DFT results

With r2SCAN+rVV10, we obtain for the reaction O-H* + MoCl5 → O-MoCl4* + HCl at a full inhibitor layer of 1,2,4-triazole (bound by triazole + OH* → C2H2N3* + H2O; 3.4 per nm²) on a-SiO₂ slab with 4.1 surface OH per nm² (in-plane cell area 1.45 nm²) (remark: one patch of a glass that a learned potential made; the slab has a lower form) a r‡(H–Cl) for the reacting atoms of 1.61 Å, a r‡(Mo–O) for the reacting atoms of 2.33 Å, a r‡(O–H) for the reacting atoms of 1.20 Å and a r‡(Mo–Cl) for the reacting atoms of 3.66 Å.